Simulation summary

Formula & Space group & Case & Method & Remark & Result \\
\hline
ordered CdS$_{0.5}$Te$_{0.5}$ (010) surface & Pmc2$_{1}$ & 7.5 Å film & r2SCAN & - & surface energy per unit area 0.27 J m⁻² \\
AsP & P3m1 & - & rVV10 & - & DOS near E$_{F}$ (about ±0.4 eV) 0.151 states/eV per atom \\
SrSn$_{4}$Se$_{5}$ & C2/m & P$_{Se}$ (site 2 of 3), 1 in 15 & mBJ & doubtful: the cells may differ in a second way, such as a distortion that only some of them made, so their differences needn't come from the stated change & calculated max. energy gap near E$_{F}$ 0.587 eV \\
MgZn$_{2}$Te$_{3}$ (100) surface & I$\bar{4}$m2 & 4.4 Å film & PBEsol & - & surface energy per unit area 0.29 J m⁻² \\
K$_{2}$Ag$_{2}$TiSe$_{4}$ & C222 & Se$_{Ag}^{0}$ (site 2 of 2), 36-atom cell, from the pure elements & LDA & doubtful: it includes the strain energy of another functional's geometry & ΔE$_{f}$ 1.60 eV \\
WPtAu (100) surface & P4/nmm & 4.2 Å film & HSEsol & - & calculated band gap 0.00 eV \\
L12 MnPd$_{3}$ (111) surface & Pm$\bar{3}$m & 11.1 Å film & MVS & doubtful & DOS near E$_{F}$ (about ±0.2 eV) 0.829 states/eV per atom \\
Sc$_{6}$Au$_{5}$Ga & Cmmm & - & HSE06 & doubtful: it includes the strain energy of another functional's geometry & ΔE$_{f}$ -0.83 eV atom⁻¹ \\